DFT results

TiSnSe₄, two-dimensional structure
functional: PBEsol
remark: doubtful
electronic DOS in a window of about ±0.2 eV centered on the Fermi energy: 0.208 states/eV per atom

InScO₃ (#161)
functional: PBE
mean atomic volume: 12.6 Å3/atom

stannous telluride, two-dimensional structure
functional: GLLB-SC
calculated E_gap: 0.94 eV

TiSi₃C₄ (#156)
functional: PET-OMat-S (machine-learned potential)
formation energy: -0.17 eV per atom

Ni₄CuAl₅ (#187)
functional: MACE-MPA-0 (machine-learned potential)
mean atomic volume: 12.6 Å3/atom

cubic strontium tin oxide (#221)
functional: MACE-MPA-0 (machine-learned potential)
Voigt–Reuss–Hill shear modulus: 85.52 GPa
Hill-averaged Young's modulus: 213.1 GPa
stiffness matrix element C11: 273.7 GPa
stiffness matrix element C12: 72.69 GPa
stiffness matrix element C44: 76.78 GPa
polycrystalline Poisson's ratio ν (Hill average): 0.246

Nb₂Zr₃Al (#155)
functional: PBEsol
mean atomic volume: 19.5 Å3/atom

Zr2AlC MAX phase (P63/mmc), -3% biaxial strain in the (0001) plane, other dimensions held
functional: MACE-MPA-0 (machine-learned potential)
strain-induced change in total energy: 30.66 meV/atom
half-trace of the in-plane stress tensor (compression negative): -9.884 GPa